Compound  System  Theory  Bond length from Mn to the ligand's O on N [Å]  Shortest Mn–O(water) distance [Å]  Longest Mn–O(aqua) distance [Å]
aqueous [Mn(NH2OH)(H2O)5]²⁺  octahedral, sextet, ligand bound by 1 O on N, protonated at amine N; ligand, in any protonation state: hydroxylamine  B3LYP-D4/C-PCM with no outer waters  2.097  2.219  2.267